Formula & Symmetry & System & Theory & Remark & Result \\
\hline
isolated Mo adatom on W(110) with 25% Ir in the top layer & - & - & r2SCAN+rVV10 & this method missed its lab check on metal adatoms; the added element's arrangement is assumed & adatom adsorption energy E_ads (gas-phase atom as zero, negative if bound) -5.299 eV \\
Si(CH3)3–NHSiH3 + H2O (aqueous Si–N cleavage, SiCN cluster model) & - & model with 3 extra explicit waters, reacting directly in pure water without forming an adduct & ωB97M-V/SMD//B3LYP-D4 & this method missed its lab check; the change with temperature is unreliable; ωB97M-V's Si-N barriers are far below those from measured etch rates & Gibbs free energy barrier at 80 °C (largest rise from the reactants or any preceding minimum) 130.1 kJ/mol; log10 of the reaction rate per bond in 1/s from the Eyring equation for pure water at 80 °C -6.4; Gibbs free energy barrier at 160 °C (largest rise from the reactants or any preceding minimum) 143.9 kJ/mol; log10 of the reaction rate per bond in 1/s from the Eyring equation for pure water at 160 °C -4.4 \\
TiN(111), with a full layer of O in the places of the next N, and H on one O in three & - & C atom (bonded to 3 H and Al; one of 3 alike) of intact adsorbed AlMe3, coverage 1.08 per nm² & r2SCAN ΔSCF on r2SCAN+rVV10 geometries & not checked against measurements; an idealized termination; the hole is probably overscreened in this small cell & C 1s binding energy plus the adsorbate-free surface's work function, minus the 1s binding energy of C bonded to 3 H and Al in gaseous AlMe3 -2.40 eV; final-state (screening) part of the C 1s shift (relative to C bonded to 3 H and Al in gaseous AlMe3, after adding the adsorbate-free surface's work function) -1.47 eV \\
Al-Sc compound Al3Sc & Pm-3m & vacancy-mediated migration of Au, Al sublattice, paired with V_Al, rich limits at the elemental references or the onset of spontaneous vacancy formation, other compounds not considered & optB86b-vdW on r2SCAN geometries & the same calculation in r2SCAN missed its lab check; diffusion in real samples may be far faster & Al-rich activation energy for diffusion via equilibrium vacancies 2.61 eV; Sc-rich activation energy for diffusion via equilibrium vacancies 1.97 eV \\